DFT results

compound & space group & system & theory & lattice parameter a [Å] & lattice constant b [Å] & length of lattice vector c [Å] & mass per unit volume [g/cm3] & average nearest-neighbour interatomic distance [Å] & minimum first-shell distance around In [Å] \\
\hline
InSc$_{4}$N$_{5}$ & C2/m & (001) biaxial strain, ε = -1% & r²SCAN & 10.52 & 3.186 & 7.866 & 5.242 & 2.223 & 2.296 \\